First-principles data

formula & symmetry & system & method & remark & result & experimental value \\
\hline
Mg3CdZn2Se6 & P3m1 & - & PBEsol & doubtful & low-frequency dielectric constant 8.9 & - \\
orthorhombic ordered Hg0.8Zn0.2S0.8Te0.2 & Imm2 & - & r2SCAN+SOC & doubtful: it includes the strain energy of another functional's geometry & formation energy per atom -0.36 eV/atom & - \\
Hg2SiGeP4 & I-4 & - & OFR2 & - & formation energy per atom -0.04 eV/atom & - \\
monoclinic Ba6Se3TeS2 & C2/m & -1% biaxial strain parallel to (001) & HSE06 & - & calculated direct band gap 2.650 eV & - \\
LiScTe2 & P-3m1 & - & PBEsol & - & softest optical mode frequency at q = 0 (negative if unstable) 96.82 cm-1 & - \\
β-cristobalite SiO2 & I-42d & - & PBEsol & doubtful: two programs disagree under PBEsol & mean κ_lat (T = 300 K) 10.18 W/(m K); κph(300 K) perpendicular to the c axis 10.51 W/(m K); κL,c(300 K) 9.531 W/(m K); average lattice thermal conductivity of the isotopically pure crystal at 300 K 10.20 W/(m K) & SiO2 (amorphous, vitreous silica): thermal conductivity 1.4 W/(m K) (298 K); SiO2 (quartz, P3121): thermal conductivity 7.25 W/(m K) (in the basal plane, 273 K), thermal conductivity 11.1 W/(m K) (single crystal, along c, 311 K, natural mineral) \\
tetragonal BaRhIrGa2 & I-4m2 & - & SG4 & without LO-TO splitting & maximum zone-center phonon frequency (no LO-TO splitting) 246 cm-1 & - \\
cubic Laves phase TaCr2 & - & under uniaxial strain of -2% in the [111] direction & MN12-SX & - & density of states within about 0.2 eV of the Fermi energy 0.485 states/eV per atom & - \\
monoclinic CsNa2TlCl4 & P2/m & - & PET-OMat-S (machine-learned potential) & - & bulk modulus K 18 GPa & - \\
orthorhombic ordered Cs0.5Rb0.5Li2Sb & Pmm2 & - & PBEsol & - & average volume per atom 29.9 Å³ per atom & - \\
tetragonal Sr2BiH2 & I4/mmm & - & PBEsol & - & average volume per atom 22.6 Å³ per atom & - \\
Pb6SiO8 & F-43m & - & LDA & - & calculated direct band gap 2.106 eV & - \\
orthorhombic PbZnO2 & Pnma & at 8 gigapascals & HSE06 & - & calculated direct band gap 2.761 eV & - \\
monoclinic ordered Ba0.5Sr0.5Ge2As2 & P2/m & - & HSE06 & - & calculated direct band gap 0.165 eV & - \\
orthorhombic Pb7CdTe8 & Pmmm & - & PET-OMAD-S (machine-learned potential) & without LO-TO splitting & maximum zone-center phonon frequency (no LO-TO splitting) 122 cm-1 & - \\
cubic MgZrIrCo & F-43m & -1.5% biaxial strain parallel to (110) & HSE06 & without LO-TO splitting & maximum zone-center phonon frequency (no LO-TO splitting) 334 cm-1 & - \\
La2HfN & Immm & - & PET-OMat-S (machine-learned potential) & - & softest optical mode frequency at q = 0 (negative if unstable) 87.17 cm-1 & - \\
monoclinic ordered In0.75Ga0.25Sb0.5As0.5 & Cm & - & SCAN+rVV10 & - & formation energy per atom -0.19 eV/atom & - \\
Y2OH4 & R-3m & - & HSEsol & - & average volume per atom 9.4 Å³ per atom & - \\
Nb3VNi8 & Immm & - & PBEsol & doubtful: it relaxed to a cell whose proportions differ from the given one's by over 8% & vL (polycrystal) 5.878 km/s; transverse wave speed cT in a polycrystalline solid 2.659 km/s; Debye temperature (elastic) 385.6 K & - \\
CaHfAu2 & P4/mmm & - & WC & - & average volume per atom 21.2 Å³ per atom & - \\
tetragonal Si7C & P-4m2 & -2.4% biaxial strain parallel to (110) & mBEEF & - & density of states within about 0.2 eV of the Fermi energy 0.025 states/eV per atom; ΔE vs. the undeformed cell 14.45 meV per atom; average in-plane stress (tensile positive) -5.701 GPa & - \\
orthorhombic MgGa2SnN4 & Pmm2 & - & PET-MAD-S 1.6 (machine-learned potential) & - & average volume per atom 12.7 Å³ per atom & - \\
Ta2WMoP4 & Amm2 & - & PET-OMat-S (machine-learned potential) & - & formation energy per atom -0.72 eV/atom & - \\
monoclinic PbBrI & P2_1/m & -2% biaxial strain parallel to (100) & HSE06 & - & calculated direct band gap 3.210 eV & - \\
Ge5Si2C & Cmm2 & at 16 GPa & LDA & - & softest optical mode frequency at q = 0 (negative if unstable) 65.76 cm-1 & - \\
Zn5SSe4 & I-4 & - & Stillinger-Weber (force field) & - & shear modulus (VRH average) 30.35 GPa; VRH-averaged elastic modulus E 79.89 GPa; c11 109.1 GPa; c12 52.59 GPa; c13 55.84 GPa; c33 104.5 GPa & - \\
trigonal ordered Ge0.5Si2Sn0.5C2 & P3m1 & - & PET-OMat-S (machine-learned potential) & - & c44 62.95 GPa; Poisson's ratio from the Hill-averaged bulk and shear moduli 0.320; vL (polycrystal) 6.989 km/s; transverse wave speed cT in a polycrystalline solid 3.594 km/s; Debye temperature (elastic) 505.0 K & - \\
Sc2TiGaC & P4/mmm & - & HISS & - & softest optical mode frequency at q = 0 (negative if unstable) 130.5 cm-1 & - \\
Al3GaPAs3 & R3m & - & PBEsol & - & D_calc 3.797 g cm⁻³; average nearest-neighbor distance 2.420 Å; unit-cell parameter a 3.975 Å; unit-cell parameter c 38.97 Å; average Al-site bond length (4 nearest neighbors) 2.439 Å & - \\
tetragonal HfTi2AlB & P4/mmm & constrained to the HfTi2InB lattice & PET-OMat-S (machine-learned potential) & - & softest optical mode frequency at q = 0 (negative if unstable) 148.5 cm-1 & - \\
monoclinic SnHgZn3S3Te2 & Cm & - & MACE-MPA-0+D3(BJ) (machine-learned potential) & - & average volume per atom 25.6 Å³ per atom & - \\